Simulation summary

Formula, System, Method, Remark, Result
low-density non-crystalline InGaZnO4 (mass density 4.75 g/cm³), "O atom (bonded to 2 Ga and 1 Zn; 3.09 Å from the defect) at interstitial H (charge -1; as H on metal; nearest metals In at 1.8 Å, Ga at 2.7 Å, Zn at 2.8 Å, Ga at 3.1 Å and In at 3.3 Å)", r2SCAN, such values missed their lab check; a learned potential made the glass; usually not the lowest form at this charge, ¹⁷O NMR quadrupolar coupling parameter C_Q 4.17 MHz; EFG tensor asymmetry 0.87
elementary step CCC(CH3)CO* + * → CCC(CH2)CO* + H* on Ru(10-15), -, optB88-vdW//rev-vdW-DF2, not checked against measurements, "surface reaction energy ΔE, each adsorbate in its own cell 0.03 eV"